Simulation summary

Calculations on MgY3C in Pm-3m (uniaxial strain ∥ [110]: +2%) with SevenNet-0 (machine-learned potential) yield a V/N of 24.9 Å^3/atom. With r²SCAN, we obtain for YCr2SiP in I4mm (remark: not the ground state) a frequency of the lowest Γ-point optical mode (negative values denote imaginary frequencies) of 155.4 cm⁻¹. Calculations on TiAl3-type VPt3 (uniaxial strain ∥ [110]: +0.75%) with GGA-PBEsol (remark: without LO-TO splitting) yield a highest Γ-point phonon frequency of 182 cm⁻¹. With DFT-LDA, we obtain for Zr2InAl in P4/mmm (+0.5% biaxial strain in the (100) plane) an electronic DOS in a window of about ±0.2 eV centered on the Fermi energy of 0.714 states/eV per atom, an average Fermi velocity of 3.943 10⁵ m/s, an E_strain of 0.600 meV/atom and a mean in-plane normal stress in the tension-positive convention of 1.008 GPa.